DFT results

| Compound | Space group | System | Method | Remark | Result |
|---|---|---|---|---|---|
| amorphous In-Ga-Zn-O (In:Ga:Zn = 1:1:2) | - | O atom (bonded to 1 In, 1 Ga and 1 Zn at 1.80 to 2.10 Å) (the higher in coupling of 2 such), quenched, defect-free, sample ID 8 | r2SCAN with semicore states | such values missed their lab check; a learned potential made the glass | C_Q(¹⁷O) 4.66 MHz |
| zinc blende GaAs | - | Mn diffusing interstitially, path: the lowest for long-range travel, charge +1 | r2SCAN | a rival form or path lies close; this method missed its lab check | minimum eigenvalue of ΔPij = Pij(saddle) − ⟨Pij(ground state)⟩, averaged over orientations, P being the elastic dipole tensor (positive for expansion) -1.6 eV; intermediate principal value of the saddle-point elastic dipole tensor relative to the orientation-averaged ground state (positive = expansive) 1.7 eV; maximum eigenvalue of the elastic dipole difference P_saddle − ⟨Pgs⟩, with ⟨ ⟩ the average over orientations (positive = expansive) 3.0 eV |
| amorphous In-Ga-Zn oxide (In:Ga:Zn = 5:1:6) | - | O atom (bonded to 1 In and 3 Zn; 3.44 Å from the defect) at an O vacancy (charge 0; the missing O was bonded to 2 In and 1 Ga; nearest metals In at 1.6 Å, Ga at 1.7 Å, In at 2.4 Å, Zn at 3.3 Å and In at 3.6 Å) | r2SCAN | not checked against measurements; a learned potential made the glass; it may ionize in a larger cell; with the core hole its sign may differ | initial-state chemical shift of the O 1s binding energy from its mean in the defect-free film 0.02 eV; initial-state chemical shift of the O 1s XPS binding energy from the same atom's defect-free value -0.28 eV |
| Be-doped GaP (F-43m, 6.25% of Ga sites substituted, 1.5×10²¹ cm⁻³) | - | neutral dopants on a regular lattice, r2SCAN cell of the dopant-free crystal, SOC off | TASK on r2SCAN geometries | not checked against measurements | hole–dopant scattering potential (rms matrix element × cell volume) for states 0.81 Å⁻¹ apart and 0.29 eV from the band edge 22 eV Å³ |
| F2 adsorbed at the bare (001) face of monoclinic HfO2 | - | coverage 0.95 per nm², reacted: split into 2 × F (on Hf), 1 F-F bond opened | r2SCAN+rVV10 | not checked against measurements; the surface is metastable, as it has a lower form | reactive adsorption energy relative to the gas-phase molecule (negative = exothermic) -6.70 eV |
| Ge(100) | No. 227 | Ge atom 1.19 Å beneath the top atom of a relaxed 1×1 slab, 19.9 Å thick, cleaved across a 1.42 Å interlayer gap | r2SCAN | - | outward displacement from the ideal bulk position 0.06 Å; lateral displacement relative to the bulk-terminated position 0.00 Å; net Bader charge -0.16 e; nearest-neighbour Ge-Ge distance 2.464 Å |
| an O vacancy in a stack of monoclinic HfO2(001) between TiN(111) electrodes | - | 7.3 Å from the electrode's outer plane at interface 2, in the monoclinic HfO2, at a site bonded to 3 Hf, 6.3×10¹³ per cm² | r2SCAN | one site in one model; not checked against measurements | E^f at EF of the metal electrode, vs. O2 molecules 6.78 eV; E(O in the electrode on an inner N site, that N displaced towards or into the interface) − E(O at this site) 6.71 eV; scavenging energy for moving this site's O into an existing N vacancy in the electrode (negative = favourable) 1.94 eV; ΔE(O: this site → nearer interface), negative if favorable 1.09 eV |
| gaseous Ru(CH2CHCH2)(CH3)(cod) | - | cod: 1,5-cyclooctadiene | ωB97X-D3(BJ) | - | total dipole moment 1.07 D |
| bixbyite In2O3 | Ia-3 | Mo on In's site next to a vacancy of In, on the In site with 6 O neighbours at a mean 2.19 Å and the In site with 6 O neighbours at a mean 2.19 Å, net spin 0 μB at charge +2 and 1 μB at charge +1, in a metastable form at charge +1 | DD-r2SCAN | one charge is never the lowest (negative U); such values missed their lab check | reorganization energy in charge state +2, from the optimized geometry of charge state +1 1.07 eV; Huang–Rhys S of the final charge state +2 after a vertical transition at the geometry of charge state +1 28; 1D effective phonon energy ħΩ, charge +2, +2/+1 CCD 35 meV; reorganization energy in charge state +1, from the optimized geometry of charge state +2 1.19 eV; Huang–Rhys S of the final charge state +1 after a vertical transition at the geometry of charge state +2 32; 1D effective phonon energy ħΩ, charge +1, +2/+1 CCD 33 meV |
| 4H-SiC | - | pair made of vanadium replacing Si and Cl replacing C, 4H polytype, charge +1, spin 3/2, on the quasi-cubic site of C and the quasi-cubic site of Si, about Cs symmetry, nucleus: Si with 3 C at 1.83 to 1.84 Å, 1 Cl at 2.55 Å and 2 Si at 2.61 to 2.63 Å, 4.05 Å from the atom with the most spin | DD-PBE0 on HSE06 geometries | the isotropic part lacks core polarization | A_iso(²⁹Si) -37.8 MHz; ²⁹Si anisotropic hyperfine parameter b (with A∥ = a + 2b) -16.6 MHz |
| cubic diamond (Fd-3m) with 1.56% substitution of C by Sb (dopant density 2.8×10²¹ cm⁻³) | - | neutral dopants on a regular lattice, r2SCAN cell of the dopant-free crystal, SOC off | r2SCAN | not checked against measurements | Fermi level relative to the conduction band minimum of the undoped host at the same electron concentration with a jellium background 0.421 eV |
| (100) surface of Si0.5Ge0.5 whose dimers each carry OH on silicon and H on germanium, on alternate sides of the row | - | etch step (*GeH)(*Si)2Si(OH) + HF(g) + H2O(g) → (*Si)2SiF(OH) + *GeH2 + H2O(g) (HF breaking the Si-Ge dimer bond, with H2O as the proton's relay), scission of the 2.47 Å bond at the Si center initially coordinated by one O (1.66 Å), two Si (2.35, 2.36 Å) and one Ge (2.47 Å), 1.22 nm² cell | r2SCAN+rVV10 | this method missed its lab check on barriers; one random arrangement of the alloy | intrinsic activation barrier (referenced to the adsorbed reactants) 0.83 eV; transition state energy ETS referenced to the free reactants -0.49 eV; backward barrier from the surface-bound products 1.40 eV; overall energy barrier (largest increase from any state to a subsequent one, including desorption) 0.83 eV |
| wurtzite ZnO | P63mc | In on Zn's site next to a vacancy of O, net spin 0 μB at charge +3 and 1 μB at charge +2, in a metastable form at charge +3 | HSE06 | one charge is never the lowest (negative U); the pair isn't bound at some charges; one vibration describes it poorly; from an extrapolated curve; such barriers missed their lab check, and real ones can be far lower | classical electron capture barrier at charge +3 from the configuration coordinate diagram 0.13 eV |
| amorphous oxide of Ga and Zn in the atomic ratio 1:5 | - | Zn atom (bonded to 4 O at 1.88 to 2.10 Å) (the higher in coupling of 2 such), quenched, defect-free, sample ID 5 | LAK on r2SCAN geometries | such values missed their lab check; a learned potential made the glass; the sign means little, as η is near 1 | ⁶⁷Zn NMR quadrupolar coupling parameter C_Q 24.6 MHz |
| Cu-for-Co substitution at the coincidence-site-lattice interface of CoSi2(111) (Si-terminated) and Ru(0001) | - | one solute atom per 0.86 nm², with Ru strained 2% and 2% to fit a 7:13 surface-cell match at 5.2° rotation | r2SCAN | not checked against measurements; an idealized interface, with no sites tried inside the Ru; the conductor would break within itself first | surface segregation energy of a substitutional solute from bulk CoSi2 onto the CoSi2 fracture surface (< 0 when bound) -0.59 eV |
| pristine tantalum (110) substrate | - | surface Ta atom (bonded to 10 Ta, and to 2 C and Mg of the adsorbate; 0.3 Å above the adsorbate-free surface's top heavy atom; one of 3 alike) beside reacted MgCp2 (split into C10H8Mg (on Ta) and 2 × H (on Ta)), areal coverage of 0.81 per square nanometer | r2SCAN ΔSCF on r2SCAN+rVV10 geometries | its lab check passed, but had no case like this; other products may be lower | Ta 4f7/2 core-level binding energy relative to EF (calibrated against one experimental peak) 22.21 eV; Ta 4f7/2 chemical shift referenced to the substrate's own Ta 4f7/2 line 0.65 eV; Ta 4f7/2 initial-state shift vs. the substrate line 0.69 eV; relaxation contribution to the Ta 4f7/2 chemical shift with respect to the substrate peak -0.04 eV |